| Crystal | Space group | Case | Functional | Result |
|---|---|---|---|---|
| rhombohedral In4GaP2Sb3 | #160 | ε_biax = +0.8% in the (0001) plane | PET-OMat-S (machine-learned potential) | cell volume per atom 31.4 A^3/atom |
| cubic CrCu3 | #221 | - | HSE | net magnetic moment μ 0.00 μ_B/atom |
| cubic MoCo2 | #227 | - | EAM (force field) | cell volume per atom 13.0 A^3/atom |
| tetragonal Ru2RhAl3 | #123 | - | MS-PBEl | cell volume per atom 13.3 A^3/atom |
| tetragonal Zn2MgAl2 | #139 | - | r²SCAN | E_form -0.02 eV per atom |
| trigonal Mg4CdZnO6 | #164 | - | HLE16 | average electron effective mass 0.58 mₑ |
| tetragonal Li2InGaSe4 | #121 | - | rMS-RPBEl | E_form -0.86 eV per atom |
| rhombohedral silver metavanadate (AgVO3) | #148 | - | HSE | E_form -1.68 eV per atom |
| orthorhombic In4AlPAs4 | #44 | - | GGA-PBEsol | E_form -0.24 eV per atom |
| trigonal RbAg3Se2 | #164 | - | r²SCAN | E_form -0.50 eV per atom |
| B19 TiAu | #51 | ε_biax = +1.5% in the (001) plane | GGA-PBEsol | calculated band gap 0.00 eV |
| rhombohedral Al6Si5 | #167 | - | r²SCAN+D3(BJ)-ATM | E_form 0.15 eV per atom |
| cubic TaRuAs | #216 | ε_biax = +1.5% in the (111) plane | r²SCAN | strain energy 7.733 meV atom⁻¹; mean biaxial stress (tension positive) 4.755 GPa |
| Zr2TiCu | P4/mmm | - | SOGGA | lowest ω_opt(Γ) (< 0 if imaginary) 117.2 cm-1 |
| hexagonal Mn5Co | #189 | - | PBEsol+DMFT | largest long-lived d-shell local moment in the paramagnetic state 0.434 μ_B; largest unscreened (instantaneous) d-shell local moment 2.076 μ_B; quasiparticle mass renormalisation 1.528 |
| tetragonal TiPdAl5 | #123 | - | SevenNet-0 (machine-learned potential) | Voigt–Reuss–Hill shear modulus 24.66 GPa; Hill-averaged Young's modulus 68.69 GPa; elastic constant C11 148.7 GPa; elastic constant C12 74.20 GPa; elastic constant C13 95.22 GPa; elastic constant C33 132.3 GPa |
| tetragonal La3FeSn | #99 | - | r²SCAN | E_form -0.35 eV per atom |
| tetragonal Ta2PdAu3 | #99 | - | HSE | calculated band gap 0.00 eV |
| GaAl2P3 | I-4m2 | - | HSE | calculated band gap 2.29 eV |
| ScInAl2N4 | P-4m2 | -2.4% biaxial strain in the (100) plane | r²SCAN | strain energy 16.34 meV atom⁻¹; mean biaxial stress (tension positive) -8.497 GPa |
| trigonal MgPb2SSe2 | #156 | - | PET-OMat-S (machine-learned potential) | cell volume per atom 25.8 A^3/atom |
| rhombohedral Sn3Si5Ge8 | #160 | - | GGA-PBEsol | cell volume per atom 23.9 A^3/atom |
| orthorhombic ZrAgInAl | #47 | - | optB88-vdW | E_form -0.29 eV per atom |
| rock-salt tantalum monocarbide | #225 | +1.5% uniaxial strain parallel to [110] | HSEsol | DOS near E_F (about ±0.2 eV) 0.249 states/eV per atom; mean Fermi speed 11.88 10⁵ m/s; strain energy 4.092 meV atom⁻¹; uniaxial stress σ (positive in tension) 8.017 GPa |